Calculated properties

rev-vdW-DF2 predicts that SiH3N(CH3)2_ads on molybdenum (111) (remark: some starts fell apart, so it may be short-lived) has a zero-point energy change on adsorption of -0.05 eV, a net Bader charge on the adsorbate of -0.67 e, a work function change on adsorption (one adsorbate per 1.2 nm²) of -0.31 eV and a highest harmonic wavenumber of the adsorbate of 3020 cm-1.
rev-vdW-DF2 predicts that SiH3I on Ni/Si-terminated NiSi(111) has a zero-point energy change on adsorption of 0.02 eV, a net Bader charge on the adsorbate of 0.10 e, a work function change on adsorption (one adsorbate per 1.16 nm²) of -0.66 eV and a highest harmonic wavenumber of the adsorbate of 2207 cm-1.
rev-vdW-DF2 gives BH2N(C(CH3)(NCH3))(CH3) adsorbed at the (111) facet of Rh a zero-point energy change on adsorption of -0.03 eV, a net Bader charge on the adsorbate of 0.03 e, a work function change on adsorption (one adsorbate per 1.01 nm²) of -1.78 eV and a highest harmonic wavenumber of the adsorbate of 3090 cm-1.
rev-vdW-DF2 gives CHCCHCHCCH adsorbed on Ru(10-11) a zero-point energy change on adsorption of 0.02 eV, a net Bader charge on the adsorbate of -1.24 e, a work function change on adsorption (one adsorbate per 0.93 nm²) of -0.85 eV and a highest harmonic wavenumber of the adsorbate of 3043 cm-1.
rev-vdW-DF2 gives CH3NC(CH3)NCH2 on Co/Si-terminated CoSi(100) a zero-point energy change on adsorption of 0.07 eV, a net Bader charge on the adsorbate of -0.91 e, a work function change on adsorption (one adsorbate per 1.17 nm²) of -0.80 eV and a highest harmonic wavenumber of the adsorbate of 3054 cm-1.
rev-vdW-DF2 gives MeCpH adsorbed on Al/Sc-terminated Al3Sc(111) (MeCpH: 1-methylcyclopentadiene) a zero-point energy change on adsorption of 0 eV, a net Bader charge on the adsorbate of -1.28 e, a work function change on adsorption (one adsorbate per 1.16 nm²) of -0.63 eV and a highest harmonic wavenumber of the adsorbate of 3074 cm-1.
rev-vdW-DF2 predicts that H2O* on Al-terminated θ-CuAl2(001) has a zero-point energy change on adsorption of 0.07 eV, a net Bader charge on the adsorbate of -0.16 e, a work function change on adsorption (one adsorbate per 1.46 nm²) of -0.29 eV and a highest harmonic wavenumber of the adsorbate of 3575 cm-1.
rev-vdW-DF2 gives CH2CHNCH2 on the Si-terminated (111) surface of NiSi2 a zero-point energy change on adsorption of 0.06 eV, a net Bader charge on the adsorbate of -1.17 e, a work function change on adsorption (one adsorbate per 1.15 nm²) of -0.22 eV and a highest harmonic wavenumber of the adsorbate of 3044 cm-1.